Simulation summary

LiYS2 (R-3m) / HSE06 hybrid DFT / computed band gap 2.90 eV
BaPbBr4 (C2/c) / HSE06 hybrid DFT / computed minimum vertical gap between the valence and conduction bands 4.25 eV
zinc manganese fluoride ZnMn$_3$F$_8$ (C222) / r2SCAN+U+rVV10 / computed band gap 3.17 eV
magnesium beryllium phosphide MgBe$_5$P$_4$ (P2$_1$/c) / r2SCAN meta-GGA / enthalpy of formation -0.45 eV per atom
Ga2Te2Se (Cc) / DFT (PBE) / enthalpy of formation -0.39 eV per atom
silver iodide AgI$_2$ (P-6m2) / DFT (PBE) / magnetization M 0.00 μB/atom
potassium copper oxide KCu$_3$O$_4$ (P4/mmm) / r2SCAN+rVV10 / crystal density 4.43 g cm⁻³ / energy relative to the most stable decomposition products 43 meV/atom / cohesive energy per atom 4.03 eV per atom
YBiI6 (P312) / r2SCAN+D4 / enthalpy of formation -1.08 eV per atom
cesium thallium bismuth fluoride Cs$_2$TlBiF$_6$ (Fm-3m) / DD-r2SCANH with spin-orbit coupling / minimum direct energy gap less the fundamental gap with the dielectric-dependent hybrid DD-r²SCANH 0.00 eV
Ti3InN (Pm-3m) / r2SCAN meta-GGA / cell volume per atom 14.8 Å³ per atom
zinc thioaluminate (Fd-3m) / HSE06 hybrid DFT / magnetization M 0.00 μB/atom
lithium magnesium iron fluoride LiMgFeF$_6$ (Cmm2), element: Li / r2SCAN+U / average Li binding energy 6.90 eV per atom / average potential vs. Li metal for complete Li removal 6.90 V / volume expansion on Li insertion, relative to the empty host -0.9 % / energy of the fully Li-extracted structure relative to competing phases 82 meV/atom / average deinsertion voltage V$_{av}$ (100% of Li removed) 6.90 V
uranium titanium oxide UTiO$_5$ (Pma2) / r2SCAN+rVV10 / crystal density 6.56 g cm⁻³ / energy relative to the most stable decomposition products 106 meV/atom / cohesive energy per atom 6.79 eV per atom
LiAl(SO4)2 (C2/m) / r2SCAN meta-GGA / magnetization M 0.00 μB/atom
KNaSn$_2$Bi$_2$ intermetallic (P6$_3$mc) / r2SCAN meta-GGA / cell volume per atom 36.0 Å³ per atom
lithium neptunium oxide Li$_4$NpO$_5$ (I4/m) / r2SCAN meta-GGA / bulk modulus K 91 GPa
Ba8Bi4H2O (I4/mmm) / r2SCAN+rVV10 / enthalpy of formation -1.36 eV per atom
rubidium manganese oxide RbMnO$_2$ (Pnma) / DFT (PBE) / computed band gap 0.21 eV
FrFeSn2O6 (P-1) / r2SCAN+U / magnetization M 0.00 μB/atom
uranium iridium germanide UIrGe (Pnma) / r2SCAN meta-GGA / crystal density 14.63 g cm⁻³ / energy relative to the most stable decomposition products -103 meV/atom / cohesive energy per atom 6.25 eV per atom / density of states at the Fermi energy 0.49 per eV per atom
CaAg$_3$Al$_2$ intermetallic (P6/mmm) / r2SCAN meta-GGA / enthalpy of formation -0.24 eV per atom
strontium copper arsenide SrCuAs (P6$_3$/mmc), temperature: 300 / scattering in proportion to the density of states in r2SCAN with spin-orbit coupling / undoped Seebeck coefficient at 300 K (scattering rate proportional to the DOS) 128 μV K⁻¹
RuBe$_3$ intermetallic (Fm-3m) / r2SCAN meta-GGA / bulk modulus K 179 GPa
Rb$_2$PtI$_4$Cl$_2$ (I4/mmm) / r2SCAN+rVV10 / cell volume per atom 35.1 Å³ per atom